Q: What does r2SCAN+rVV10 give for Rb2CuFeCl6 (P-3m1)?
A: The mass per unit volume is 3.43 g/cm³, the signed distance to the hull of all other phases (positive above) is -14 meV per atom and the crystal binding energy relative to isolated atoms is 3.43 eV/atom.

Task: estimate the r2SCAN+U result for ZnMn3O4 (P-1).
Answer: volume 14 Å³/atom

Task: estimate the DFT-r2SCAN result for Sr2TiGeO6 (P4/mmm).
Answer: volume 11 Å³/atom

Q: What does DFT-HSE06 give for antifluorite K2ReCl6 (Fm-3m)?
A: The computed Eg^dir is 3.00 eV.

Task: estimate the r2SCAN+rVV10 result for ordered CoI1.5Cl0.5 (P42nm).
Answer: maximum magnetic moment on an individual atom 2.36 μB, spontaneous magnetization 0.00 T and FM stabilisation energy against the most favourable competing order -61 meV per magnetic atom

Q: What does DFT-r2SCAN give for Lu2BiGaO6 (Cmc21)?
A: The mass per unit volume is 8.98 g/cm³, the signed distance to the hull of all other phases (positive above) is 52 meV per atom and the crystal binding energy relative to isolated atoms is 5.82 eV/atom.

Task: estimate the r2SCAN+U result for K2Ti2O5 (Fddd).
Answer: formation enthalpy -2.8 eV/atom

Q: What does DFT-PBE give for DyPt2In (P63/mmc)?
A: The formation enthalpy is -1.0 eV/atom.

Q: What does DFT-r2SCAN give for La2AlNbO6 (P-1)?
A: The volume is 12 Å³/atom.

Task: estimate the DFT-r2SCAN result for Sc2NiSi2 (Immm).
Answer: formation enthalpy -0.8 eV/atom

Q: What does DFT-PBEsol give for Rh2Pt (Fddd)?
A: The magnetic moment per atom is 0.0 μB per atom.

Task: estimate the DFT-r2SCAN result for HfRh2B2 (Cc).
Answer: volume 12 Å³/atom